Simulation summary

crystal, symmetry, case, measured, method, remark, result
Pd8CuAgIn6, I4/mmm, -, -, r²SCAN, -, enthalpy of formation -0.5 eV atom⁻¹
RbIBr6, R-3m, -, -, HLE16, doubtful, CBM effective mass 0.25 m_e
half-Heusler TiPtGe, -, -, -, GGA-PBEsol, -, hole eff. mass (directional harmonic avg.) 0.646 m_e
CdS, R3m, at 1.5 GPa, CdS (P63mc) at ambient pressure: band gap = 2.42 eV (bulk), r2SCANh, -, computed direct band gap 2.239 eV